Calculated properties

formula & symmetry & method & remark & θ$_{D}$ from elastic constants [K] \\
\hline
W$_{5}$Mo$_{7}$ & No. 12 & DFT-PBEsol & - & 418.6 \\
Tl$_{2}$MnBrCl$_{5}$ & No. 107 & DFT-PBEsol & - & 149.8 \\
TaIr5 & Cmmm & DFT-PBEsol & - & 429.2 \\
Ag$_{3}$AuSn & No. 8 & DFT-PBEsol & - & 195.4 \\
Pd$_{4}$BiP & No. 8 & PET-MAD-S 1.6 (machine-learned potential) & - & 170.1 \\
Pd$_{2}$Ag$_{5}$ & No. 15 & DFT-PBEsol & - & 260.7 \\
Sc$_{2}$ZnAl & No. 123 & DFT-PBEsol & - & 431.1 \\
BaCuGe3 & Fmm2 & DFT-r2SCAN & - & 298.1 \\
Y3Ag2Al & C2/m & DFT-PBEsol & - & 254.4 \\
Ru4Co4Au & I4/mmm & MACE-MPA-0 (machine-learned potential) & - & 436.6 \\
PbCd$_{3}$S$_{4}$ & No. 8 & DFT-r2SCAN & - & 168.2 \\
NbMo$_{2}$Pt$_{2}$Si$_{6}$ & No. 8 & DFT-r2SCAN & - & 399.6 \\
Ta$_{6}$W$_{5}$Co & No. 71 & EAM (force field) & - & 295.3 \\
CuAg$_{3}$Al$_{3}$ & No. 146 & DFT-r2SCAN & - & 290.4 \\
Sc$_{8}$Hf$_{2}$Zr & No. 2 & DFT-PBEsol & doubtful: it relaxed to a cell whose proportions differ from the given one's by over 8% & 289.5 \\
CoPd$_{2}$PtSe$_{6}$ & No. 148 & PET-OMat-S (machine-learned potential) & - & 211.0 \\